First-principles data

| crystal | space group | functional | result |
|---|---|---|---|
| NaCuS | P6₃/mmc, #194 | HSEsol | magnetic moment per atom 0.0 μB/atom |
| Si₆C₈N₃F₁₅ | P-3, #147 | r²SCAN+rVV10 | magnetic moment per atom 0.0 μB/atom |
| NaPN₂ | R-3m, #166 | r2SCAN | volumetric mass density 3.81 g/cm³; decomposition energy ΔE_d (compound minus competing phases) 462 meV atom⁻¹; atomisation energy per atom 3.85 eV/atom |
| rhombohedral TiF3 | R-3c | r2SCAN | maximum on-site magnetic moment 0.72 μ_B; net magnetization 0.21 T |